Calculated properties

| crystal | symmetry | functional | result |
|---|---|---|---|
| osmium ruthenium phosphide OsRuP₄ | P2/m | HLE17 | computed smallest direct gap 1.068 eV |
| magnesium yttrium hafnium oxide MgY₂HfO₆ | P2₁/c | HISS | computed smallest direct gap 7.672 eV; hole mass (harmonic mean over directions) 1.168 m_e |